[r2SCAN+rVV10] hydroxylated α-Al2O3(0001) with a bridging OH density of 15.3 nm⁻², band of the bend of OH bonded to two Al and Ti (mixed with the bend of OH bonded to two Al; the 3rd highest in wavenumber of 4 such; one mode per cell) at the reacting site after the step O-SiMe3* + TiCl4 → O-TiCl3* + SiMe3Cl (earlier: SiMe3(NMe2) binds at O-H and loses NMe2 as HNMe2), cell area 1.4 nm² (remark: the product may have lower forms): share of the named motion in the band = 54 %